Calculated properties

surface step Ir(CH2CHCH2)3* + O* → Ir(CH2CHCH2)2(CH2CHCH)* + OH* on an Ir(111) slab carrying 7.4 preadsorbed O atoms per nm², 1.61 nm² cell by optB88-vdW//rev-vdW-DF2 (remark: the same calculation in rev-vdW-DF2 missed its lab check on clean surfaces' barriers; the barrier may be far too high, as the path may not begin at the reactant's lowest pose) => energy barrier measured from the isolated adsorbed reactants 1.47 eV
reaction Mo((CH3)3CN)2Cl* + Al(CH3)3Cl* → Mo((CH3)3CN)2(CH3)Cl* + Al(CH3)2Cl* on Mo(110) by r2SCAN+rVV10//rev-vdW-DF2 (remark: the same calculation in rev-vdW-DF2 missed its lab check; a pose with a barely broken bond is lower; the path may rise further; a lower minimum lies just before the saddle; only an estimate, as no saddle converged; further bonds break past the saddle) => energy barrier measured from the isolated adsorbed reactants 0.35 eV
surface reaction Rh(CH2CHCH2)(ads) + O(ads) → Rh(CH2CHCH)(ads) + OH(ads) on Rh(100) by optB88-vdW//rev-vdW-DF2 (remark: the same calculation in rev-vdW-DF2 missed its lab check) => energy barrier measured from the isolated adsorbed reactants 1.01 eV
the reaction Ru(Me-amd)2(CO)2* + O* → Ru(Me-amd)2(CO)* + CO2* on Ru(0001) precovered with 7.5 O per nm², 1.59 nm² cell, Me-amd: N,N'-dimethylacetamidinate by r2SCAN+rVV10//rev-vdW-DF2 (remark: the same calculation in rev-vdW-DF2 missed its lab check on clean surfaces' barriers; the barrier may be far too high, as the path may not begin at the reactant's lowest pose; the barrier may be too low, as DFT didn't follow the whole path; DFT didn't follow the whole path) => energy barrier measured from the isolated adsorbed reactants 1.90 eV